According to DFT-PBEsol, Cs2CuCl (space group Cmcm) has a G_H of 5.89 GPa, an isotropic Young's modulus in the Voigt–Reuss–Hill (VRH) scheme of 14.90 GPa, a Hill-averaged Poisson ratio of 0.265, a polycrystalline longitudinal elastic wave velocity v_l of 2.208 km/s, a polycrystalline transverse sound velocity of 1.249 km/s and a Debye temperature from elastic constants of 120.8 K.
According to MACE-MPA-0 (machine-learned potential), Ti6Nb4CoPd (space group I4/mmm) has a G_H of 19.82 GPa, an isotropic Young's modulus in the Voigt–Reuss–Hill (VRH) scheme of 56.73 GPa, a max. Γ phonon freq. (computed cell) of 238.4 cm-1, an E_mix (ref. Ti3Nb2Pd and Ti3Nb2Co, both P4/mmm) of 17.31 meV/atom, a Hill-averaged Poisson ratio of 0.431 and a polycrystalline longitudinal elastic wave velocity v_l of 4.882 km/s.
At the PET-OMat-S (machine-learned potential) level, VMo6 (space group R-3m) shows a G_H of 104.0 GPa, an isotropic Young's modulus in the Voigt–Reuss–Hill (VRH) scheme of 273.0 GPa, an elastic tensor component C11 of 374.1 GPa, an elastic tensor component C12 of 167.8 GPa, an elastic tensor component C13 of 184.3 GPa and an elastic tensor component C33 of 356.7 GPa.
At the PET-MAD-S 1.6 (machine-learned potential) level, Ta2W2Mo (space group C2/m) shows a G_H of 84.88 GPa, an isotropic Young's modulus in the Voigt–Reuss–Hill (VRH) scheme of 221.7 GPa, a Hill-averaged Poisson ratio of 0.306, a polycrystalline longitudinal elastic wave velocity v_l of 4.291 km/s, a polycrystalline transverse sound velocity of 2.268 km/s and a Debye temperature from elastic constants of 295.8 K.
At the SevenNet-0 (machine-learned potential) level, HfTiN2 (space group I41/amd) shows a G_H of 110.9 GPa, an isotropic Young's modulus in the Voigt–Reuss–Hill (VRH) scheme of 295.4 GPa, an elastic tensor component C11 of 572.5 GPa, an elastic tensor component C12 of 145.0 GPa, an elastic tensor component C13 of 149.9 GPa and an elastic tensor component C33 of 594.8 GPa.
At the PET-OMAD-S (machine-learned potential) level, ZrNbSe4 (space group I-4m2) shows a G_H of 40.07 GPa, an isotropic Young's modulus in the Voigt–Reuss–Hill (VRH) scheme of 96.90 GPa, an elastic tensor component C11 of 233.1 GPa, an elastic tensor component C12 of 21.87 GPa, an elastic tensor component C13 of 2.94 GPa and an elastic tensor component C33 of 67.73 GPa.
According to DFT (LDA), LiAgAl2Se4 (space group I-4) has a G_H of 17.43 GPa, an isotropic Young's modulus in the Voigt–Reuss–Hill (VRH) scheme of 47.11 GPa, an elastic tensor component C11 of 69.23 GPa, an elastic tensor component C12 of 43.36 GPa and an elastic tensor component C13 of 46.37 GPa.
According to PET-OMat-S (machine-learned potential), CrNi3Zn2 (space group P4/mmm) has a G_H of 74.72 GPa, an isotropic Young's modulus in the Voigt–Reuss–Hill (VRH) scheme of 194.8 GPa, an elastic tensor component C11 of 280.4 GPa, an elastic tensor component C12 of 74.99 GPa, an elastic tensor component C13 of 139.5 GPa and an elastic tensor component C33 of 220.5 GPa.
At the PET-OMAD-S (machine-learned potential) level, W4Ag (space group I4/m) shows a G_H of 80.63 GPa, an isotropic Young's modulus in the Voigt–Reuss–Hill (VRH) scheme of 218.8 GPa, an elastic tensor component C11 of 342.2 GPa, an elastic tensor component C12 of 177.7 GPa, an elastic tensor component C13 of 224.4 GPa and an elastic tensor component C33 of 374.6 GPa.
At the MACE-MPA-0 (machine-learned potential) level, NbRuFe4 (space group F-43m) shows a G_H of 71.74 GPa, an isotropic Young's modulus in the Voigt–Reuss–Hill (VRH) scheme of 186.1 GPa, an elastic tensor component C11 of 241.0 GPa, an elastic tensor component C12 of 108.7 GPa, an elastic tensor component C44 of 75.76 GPa and a Hill-averaged Poisson ratio of 0.297.
At the DFT-PBEsol level, Cu2MgSiO4 (space group C2/m) shows a G_H of 73.66 GPa, an isotropic Young's modulus in the Voigt–Reuss–Hill (VRH) scheme of 190.6 GPa, a Hill-averaged Poisson ratio of 0.294, a polycrystalline longitudinal elastic wave velocity v_l of 7.117 km/s and a polycrystalline transverse sound velocity of 3.845 km/s.
At the MACE-MPA-0 (machine-learned potential) level, TaRu2Ag (space group I-4m2) shows a G_H of 65.60 GPa, an isotropic Young's modulus in the Voigt–Reuss–Hill (VRH) scheme of 178.6 GPa, an elastic tensor component C11 of 261.5 GPa, an elastic tensor component C12 of 217.3 GPa, an elastic tensor component C13 of 173.6 GPa and an elastic tensor component C33 of 282.6 GPa.
According to DFT-PBEsol, In5AsSb4 (space group I-4m2) has a G_H of 21.06 GPa, an isotropic Young's modulus in the Voigt–Reuss–Hill (VRH) scheme of 54.61 GPa, an elastic tensor component C11 of 77.09 GPa, an elastic tensor component C12 of 22.62 GPa, an elastic tensor component C13 of 35.26 GPa and an elastic tensor component C33 of 62.19 GPa.
At the PET-OMat-S (machine-learned potential) level, Co3AlNi2 (space group P3m1) shows a G_H of 85.73 GPa, an isotropic Young's modulus in the Voigt–Reuss–Hill (VRH) scheme of 219.8 GPa, an elastic tensor component C11 of 279.5 GPa, an elastic tensor component C12 of 118.9 GPa, an elastic tensor component C13 of 94.80 GPa and an elastic tensor component C33 of 339.3 GPa.
According to SevenNet-0 (machine-learned potential), MgZnSe2 (space group Pmn21) has a G_H of 13.74 GPa, an isotropic Young's modulus in the Voigt–Reuss–Hill (VRH) scheme of 37.43 GPa, a max. Γ phonon freq. (computed cell) of 284.4 cm-1, an E_mix (ref. MgSe and ZnSe, both P42/mnm) of 8.898 meV/atom, a Hill-averaged Poisson ratio of 0.362 and a polycrystalline longitudinal elastic wave velocity v_l of 4.040 km/s.
At the SevenNet-0 (machine-learned potential) level, La7Al (space group Fm-3m) shows a G_H of 6.86 GPa, an isotropic Young's modulus in the Voigt–Reuss–Hill (VRH) scheme of 18.95 GPa, an elastic tensor component C11 of 34.68 GPa, an elastic tensor component C12 of 22.63 GPa, an elastic tensor component C44 of 7.47 GPa and a Hill-averaged Poisson ratio of 0.382.
At the DFT-PBEsol level, AgCd2InO4 (space group I-42m) shows a G_H of 8.00 GPa, an isotropic Young's modulus in the Voigt–Reuss–Hill (VRH) scheme of 23.38 GPa, an elastic tensor component C11 of 108.5 GPa, an elastic tensor component C12 of 103.9 GPa, an elastic tensor component C13 of 96.40 GPa and an elastic tensor component C33 of 104.0 GPa.
According to DFT-PBEsol, LaNbS4 (space group C2/c) has a G_H of 27.27 GPa, an isotropic Young's modulus in the Voigt–Reuss–Hill (VRH) scheme of 72.79 GPa, a Hill-averaged Poisson ratio of 0.334, a polycrystalline longitudinal elastic wave velocity v_l of 4.989 km/s and a polycrystalline transverse sound velocity of 2.489 km/s.
At the PET-OMAD-S+D3(BJ) (machine-learned potential) level, SnSiGe4N8 (space group Pm) shows a G_H of 70.97 GPa, an isotropic Young's modulus in the Voigt–Reuss–Hill (VRH) scheme of 182.7 GPa, a max. Γ phonon freq. (computed cell) of 944.0 cm-1, an E_mix (ref. SnSi5N8 and SnGe5N8, both Pm) of 14.46 meV/atom, a Hill-averaged Poisson ratio of 0.287 and a theoretical Vickers hardness (H_v, empirical model) of 10.72 GPa.
According to MACE-MPA-0 (machine-learned potential), Fe3PtMn2 (space group Cmmm) has a G_H of 87.46 GPa, an isotropic Young's modulus in the Voigt–Reuss–Hill (VRH) scheme of 211.2 GPa, a Hill-averaged Poisson ratio of 0.207, a polycrystalline longitudinal elastic wave velocity v_l of 4.737 km/s, a polycrystalline transverse sound velocity of 2.879 km/s and a Debye temperature from elastic constants of 409.2 K.
According to EAM (force field), Au3Ag4 (space group Immm) has a G_H of 34.32 GPa, an isotropic Young's modulus in the Voigt–Reuss–Hill (VRH) scheme of 94.56 GPa, a Hill-averaged Poisson ratio of 0.378, a polycrystalline longitudinal elastic wave velocity v_l of 3.474 km/s, a polycrystalline transverse sound velocity of 1.540 km/s and a Debye temperature from elastic constants of 202.2 K.
According to PET-OMAD-S (machine-learned potential), MgZrZn2 (space group Amm2) has a G_H of 30.09 GPa, an isotropic Young's modulus in the Voigt–Reuss–Hill (VRH) scheme of 79.65 GPa, a Hill-averaged Poisson ratio of 0.324, a polycrystalline longitudinal elastic wave velocity v_l of 4.458 km/s, a polycrystalline transverse sound velocity of 2.277 km/s and a Debye temperature from elastic constants of 291.9 K.
At the MACE-MPA-0 (machine-learned potential) level, LaZrNi2 (space group Amm2) shows a G_H of 23.17 GPa, an isotropic Young's modulus in the Voigt–Reuss–Hill (VRH) scheme of 62.47 GPa, a Hill-averaged Poisson ratio of 0.348, a polycrystalline longitudinal elastic wave velocity v_l of 3.682 km/s, a polycrystalline transverse sound velocity of 1.778 km/s and a Debye temperature from elastic constants of 220.4 K.
According to PET-OMat-S (machine-learned potential), AgInSn (space group Amm2) (remark: doubtful: it relaxed to a cell whose proportions differ from the given one's by over 8%) has a G_H of 12.80 GPa, an isotropic Young's modulus in the Voigt–Reuss–Hill (VRH) scheme of 35.12 GPa, a Hill-averaged Poisson ratio of 0.372, a polycrystalline longitudinal elastic wave velocity v_l of 2.817 km/s, a polycrystalline transverse sound velocity of 1.273 km/s and a Debye temperature from elastic constants of 148.3 K.
According to PET-OMat-S (machine-learned potential), CaZn2Ag2 (space group I4/mmm) has a G_H of 8.95 GPa, an isotropic Young's modulus in the Voigt–Reuss–Hill (VRH) scheme of 25.34 GPa, an elastic tensor component C11 of 52.59 GPa, an elastic tensor component C12 of 46.69 GPa, an elastic tensor component C13 of 56.87 GPa and an elastic tensor component C33 of 73.99 GPa.
According to PET-OMat-S (machine-learned potential), Ti2PtAl3 (space group R-3m) has a G_H of 87.97 GPa, an isotropic Young's modulus in the Voigt–Reuss–Hill (VRH) scheme of 217.0 GPa, an elastic tensor component C11 of 233.2 GPa, an elastic tensor component C12 of 65.73 GPa, an elastic tensor component C13 of 87.40 GPa and an elastic tensor component C33 of 285.1 GPa.
At the MACE-MPA-0 (machine-learned potential) level, MoCuAl (space group P4/nmm) shows a G_H of 67.58 GPa, an isotropic Young's modulus in the Voigt–Reuss–Hill (VRH) scheme of 177.8 GPa, an elastic tensor component C11 of 242.5 GPa, an elastic tensor component C12 of 124.2 GPa, an elastic tensor component C13 of 119.6 GPa and an elastic tensor component C33 of 232.6 GPa.
According to Stillinger-Weber (force field), Cd3HgSSeTe2 (space group Amm2) has a G_H of 22.23 GPa, an isotropic Young's modulus in the Voigt–Reuss–Hill (VRH) scheme of 57.84 GPa, a max. Γ phonon freq. (computed cell) of 332.6 cm-1, an E_mix (ref. Hg4SSeTe2 and Cd4SSeTe2, both Amm2) of -3.103 meV/atom, a Hill-averaged Poisson ratio of 0.301 and a polycrystalline longitudinal elastic wave velocity v_l of 3.525 km/s.
At the SevenNet-l3i5 (machine-learned potential) level, ScSb2Se2S2Br (space group C2/m) shows a G_H of 11.00 GPa, an isotropic Young's modulus in the Voigt–Reuss–Hill (VRH) scheme of 28.30 GPa, a max. Γ phonon freq. (computed cell) of 270.0 cm-1, an E_mix (ref. ScSb2S4Br and ScSb2Se4Br, both C2/m) of -15.94 meV/atom, a Hill-averaged Poisson ratio of 0.286 and a polycrystalline longitudinal elastic wave velocity v_l of 2.823 km/s.
According to DFT-PBEsol, Sb2AlP2As (space group P-3m1) has a G_H of 40.86 GPa, an isotropic Young's modulus in the Voigt–Reuss–Hill (VRH) scheme of 106.0 GPa, an elastic tensor component C11 of 135.2 GPa, an elastic tensor component C12 of 54.40 GPa, an elastic tensor component C13 of 68.82 GPa and an elastic tensor component C33 of 129.3 GPa.
At the PET-OMAD-S (machine-learned potential) level, InAl2Ga2PAs4 (space group Cm) shows a G_H of 34.37 GPa, an isotropic Young's modulus in the Voigt–Reuss–Hill (VRH) scheme of 87.74 GPa, a max. Γ phonon freq. (computed cell) of 400.5 cm-1, an E_mix (ref. InAl4PAs4 and InGa4PAs4, both Cm) of 0.547 meV/atom, a Hill-averaged Poisson ratio of 0.277 and a theoretical Vickers hardness (H_v, empirical model) of 5.189 GPa.
According to MACE-MPA-0 (machine-learned potential), K3RbSnGeAs4 (space group P1) has a G_H of 5.54 GPa, an isotropic Young's modulus in the Voigt–Reuss–Hill (VRH) scheme of 15.30 GPa, a max. Γ phonon freq. (computed cell) of 219.4 cm-1, an E_mix (ref. K3RbGe2As4 and K3RbSn2As4, both Cm) of 4.783 meV/atom, a Hill-averaged Poisson ratio of 0.382 and a polycrystalline longitudinal elastic wave velocity v_l of 2.915 km/s.